Simulation summary

compound  symmetry  case  functional  remark  result  expt.
tetragonal In$_2$AlSb$_3$  I$\bar{4}$m2  -  PBEsol+D3(BJ)  -  E$_{form}$ 0.00 eV atom⁻¹  -
monoclinic Al$_2$Cu  C2/m  (0 0 1) facet, 13.5 Å slab  PBEsol  doubtful: it includes the strain energy of another functional's geometry  surface formation energy 0.88 J/m²  -
BP  Imm2  neutral B vacancy, under -1.2% of biaxial strain in the (110) plane, 32-atom cell  PBEsol  doubtful: the moment doesn't fit the electron count, so bands are partly filled on this k-mesh  theoretical gap between the highest occupied and lowest unoccupied levels 0.000 eV; theoretical widest DOS gap near the Fermi level E$_F$ 0.247 eV  undoped BP (F-43m): band gap 2.0 eV (298 K)
triclinic Ga$_4$Al$_4$As$_3$Sb$_5$  P1  neutral antisite arsenic on the aluminum sublattice (site 1 of 4), 32-atom cell, μ$_i$ = μ$_i$(pure element)  PET-MAD-S 1.6 (machine-learned potential)  -  formation energy 1.72 eV  -
InGaSe2  R3m  sheet, 1 layer  LDA  doubtful  ionization potential 6.22 eV  -
trigonal Ga$_5$AlN$_6$  P31m  (10$\bar{1}$0) facet, 4.8 Å slab  PBEsol  -  ionization potential 5.63 eV  -
tetragonal LiPN$_2$  I$\bar{4}$2d  (1 1 0) facet, 9.7 Å slab  HSE06@PBE  -  ionization potential 7.05 eV  -
monoclinic Fe$_2$Co$_2$Ni  C2/m  -  PBE  -  atomic volume 11.3 A^3/atom  -
InGaS2  Pmn21  -  r2SCAN  doubtful: it relaxed to a cell whose proportions differ from the given one's by over 8%  theoretical smallest direct gap 2.367 eV  -
monoclinic SnSi$_2$O$_6$  C2  -  PBEsol  -  alloy formation enthalpy from the P3221 parent compounds SiO$_2$ and SnO$_2$ 10.98 meV atom⁻¹  -
cubic Cu  Fm$\bar{3}$m  -  MEAM (force field)  -  isotropic aggregate V$_P$ 4.856 km/s; v$_t$ (polycrystal) 2.399 km/s; Debye temperature from elastic constants 352.3 K  longitudinal speed of sound 4760 m/s (fcc), transverse speed of sound 2.26 km/s (polycrystal, 293 K), Debye temperature 315 K (3-layer polytype, calorimetric, Debye curve fitted where Cm = half of 3R)
Na2ReI4Br2  -  sheet  PBEsol  -  E$_{form}$ -0.79 eV atom⁻¹  -
trigonal Ga$_3$AlAs$_3$Sb  P3m1  -  PBE  -  unit-cell parameter a 4.143 Å; c-axis length 13.66 Å  -
tetragonal BaZrO$_3$  I4/mcm  scandium incorporated on the zirconium sublattice, substituted fraction x = 1/6  PBE  -  substitutional energy 2.39 eV  -
orthorhombic NbMnP  Pnma  (0 1 0) facet, 7.2 Å slab  PBE  -  DOS near E$_F$ (about ±0.2 eV) 0.919 states/eV per atom; spin polarisation near the Fermi level -16.63 %; largest single-site spin moment (m$_{max}$) 3.011 Bohr magnetons  -
orthorhombic HfNbC$_2$  Pmmm  titanium incorporated on the hafnium sublattice, in-plane biaxial strain of +0.8%, (100) orientation (pseudocubic {110}), 1-in-8 substitution  PBE  -  unit-cell parameter a 3.194 Å; b-axis length 3.253 Å; c-axis length 4.589 Å; mean dopant-site bond length (CN = 6) 2.248 Å; change in cell volume per atom -0.569 %  -
RuNiGe2  Pmn21  (100) surface, 7.9 Å film  PET-OMat-S (machine-learned potential)  -  surface formation energy 1.41 J/m²  -
Y2MgSe4  Fd-3m  -  PBE  -  G$_{Hill}$ 19.15 GPa; aggregate Young's modulus Y (VRH) 51.16 GPa; stiffness matrix element C11 69.78 GPa; stiffness matrix element C12 43.17 GPa; stiffness matrix element C44 24.44 GPa; Poisson's ratio (Hill) 0.336  -
BiSb5Te9  Cm  sheet, 1 layer  PBE+D3(BJ)  -  hole effective mass (harmonic mean over directions) 0.481 m_e  -
Si$_2$AsP  -  neutral vacant arsenic site (site 3 of 3) in a sheet, 36-atom supercell  LDA  doubtful  net magnetic moment of the simulation cell (spin only) 0.000 Bohr magnetons; largest single-site spin moment (m$_{max}$) 0.000 Bohr magnetons  -
Ti2ZnSn  Pmmm  neutral Zn vacancy, 32-atom cell, from the pure elements  r2SCAN  doubtful: it includes the strain energy of another functional's geometry  formation energy 2.03 eV  -
monoclinic W$_3$MoS$_4$Te$_4$  Pm  neutral hydrogen interstitial, 24-atom cell, μ$_i$ = μ$_i$(pure element)  PET-OMat-S (machine-learned potential)  doubtful: it includes the strain energy of another functional's geometry  formation energy 0.78 eV  -
tetragonal Ta$_4$SeS  P4mm  phosphorus incorporated on the sulfur sublattice, substituted fraction x = 1/4  PBEsol  -  unit-cell parameter a 3.328 Å; c-axis length 9.334 Å; mean dopant-site bond length (CN = 5) 2.566 Å; change in cell volume per atom -0.993 %  -
monoclinic Mg$_2$CdIn$_2$SiO$_8$  Cm  -  SevenNet-0 (machine-learned potential)  -  atomic volume 12.4 A^3/atom  -